Computed values

Al3Ga4N7 (R3m)
functional: PET-MAD-S 1.6 (machine-learned potential)
E_f: -1.08 eV per atom

ordered CdSe0.5Te0.5 (P4/mmm)
functional: DFT (PBEsol)
E_f: -0.33 eV per atom